Computed values

Q: What does r²SCAN+rVV10 give for the reaction O-[C3H9Si]* + Ru(EtCp)2 → O-Ru(EtCp)* + [C3H9Si]EtCp (Ru(EtCp)2 = bis(ethylcyclopentadienyl)ruthenium) at a full inhibitor layer of (dimethylamino)trimethylsilane (bound by SiMe3(NMe2) + H* → SiC3H9* + C2H7N; 3.1 per nm²) on hydroxylated monoclinic HfO2(-111), with 2.3 terminal OH and 2.3 bridging OH per nm² (1.31 nm² cell) (remark: not checked against measurements; from a constrained structure, not a true saddle)?
A: The apparent activation energy relative to the separated reactants is 5.35 eV.

Q: What does r²SCAN+rVV10 give for the reaction Hf(NEtMe)4 → C12H31HfN4* + H* (by C-H scission; Hf(NEtMe)4 = tetrakis(ethylmethylamido)hafnium) on model ruthenium native oxide, disordered RuO₂ on Ru(0001), OH density 3.8 per nm² (in-plane cell area 1.57 nm²) (remark: this method missed its lab check on barriers; a structure isn't fully relaxed; one patch of a glass that a learned potential made)?
A: The apparent activation energy relative to the separated reactants is -2.88 eV.

Q: What does HSE06-D3(BJ)//r²SCAN+rVV10 give for the reaction O-H* + HfCl4 → O-HfCl3* + HCl at a full inhibitor layer of (dimethylamino)dimethyl(octyl)silane (bound by SiMe2(nOct)(NMe2) + H* → SiC10H23* + C2H7N; 2.8 per nm²), less one molecule per cell, on a-SiO₂ with a surface OH coverage of 4.1 per nm² (in-plane cell area 1.45 nm²) (remark: not checked against measurements; an unconfirmed saddle; one patch of a glass that a learned potential made; the reference layer relaxed to a lower form; the slab has a lower form)?
A: The apparent activation energy relative to the separated reactants is -0.15 eV, the activation barrier from the adsorbed state is 0.92 eV and the ΔETS, inhibited minus uninhibited surface, each at its best site is 0.58 eV.

Task: estimate the optB88-vdW//r²SCAN+rVV10 result for the reaction Hf(NMe2)4 → C8H23HfN4* + H* (by C-H scission; Hf(NMe2)4 = tetrakis(dimethylamido)hafnium) at a full inhibitor layer of aniline (bound by aniline → C6H6N* + H*; 2.7 per nm²) on unpassivated (010)-oriented NiSi (Pnma axes, with b the smallest lattice constant) (in-plane cell area 1.13 nm²) (remark: not checked against measurements; the slab has a lower form).
Answer: apparent activation energy relative to the separated reactants 0.24 eV, activation barrier from the adsorbed state 1.56 eV, ΔETS, inhibited minus uninhibited surface, each at its best site 1.81 eV and ΔE, separated reactants → adsorbed products -0.97 eV

Q: What does HSE06-D3(BJ)//r²SCAN+rVV10 give for the reaction [C2H5O]* + Ru(tmm)(CO)3 → [C2H5O]Ru(tmm)(CO)2* + CO (Ru(tmm)(CO)3 = tricarbonyl(trimethylenemethane)ruthenium) at a full inhibitor layer of ethanol (bound by EtOH + OH* → C2H5O* + H2O; 3.4 per nm²), less one molecule per cell, on native oxide of molybdenum, modeled as amorphous MoO₃ with 4.1 OH per nm² (in-plane cell area 1.46 nm²) (remark: not checked against measurements; from a constrained structure, not a true saddle; one patch of a glass that a learned potential made)?
A: The apparent activation energy relative to the separated reactants is 1.43 eV and the activation barrier from the adsorbed state is 2.22 eV.

Task: estimate the HSE06-D3(BJ)//r²SCAN+rVV10 result for the reaction Ru(acac)2(CO)2 → RuC12H14O6* (in which its C bonds to the surface's O; Ru(acac)2(CO)2 = bis(acetylacetonato)dicarbonylruthenium) on m-ZrO₂(1̄11) hydroxylated with 4.5 bridging OH nm⁻² (in-plane cell area 1.33 nm²) (remark: r2SCAN+rVV10 missed its lab check on barriers; the saddle may be that of another motion).
Answer: apparent activation energy relative to the separated reactants 0.35 eV

Q: What does rev-vdW-DF2//r²SCAN+rVV10 give for the reaction [C2H6N]* + RuCpEt(CO)2 → [C2H6N]Ru(C5H5)Et(CO)* + CO (RuCpEt(CO)2 = dicarbonyl(cyclopentadienyl)(ethyl)ruthenium) at a full inhibitor layer of bis(dimethylamino)dimethylsilane (bound by SiMe2(NMe2)2 → SiC4H12N* + C2H6N*; 1.1 per nm²) on bare TiN(100) (1.78 nm² cell) (remark: not checked against measurements; an unconfirmed saddle; its electronic state is in doubt)?
A: The apparent activation energy relative to the separated reactants is 1.87 eV and the activation barrier from the adsorbed state is 2.53 eV.

Q: What does optB88-vdW//r²SCAN+rVV10 give for the reaction Hf(NMe2)4 → C8H23HfN4* + H* (by C-H scission; Hf(NMe2)4 = tetrakis(dimethylamido)hafnium) at a full inhibitor layer of (dimethylamino)trimethylsilane (bound by SiMe3(NMe2) → SiC5H14N* + H*; 2.7 per nm²), less one molecule per cell, on pristine Si–Co–Si trilayer-terminated CoSi₂(111) (in-plane cell area 1.10 nm²) (remark: not checked against measurements)?
A: The apparent activation energy relative to the separated reactants is 0.24 eV, the activation barrier from the adsorbed state is 1.76 eV, the ΔETS, inhibited minus uninhibited surface, each at its best site is 2.02 eV and the ΔE, separated reactants → adsorbed products is -0.52 eV.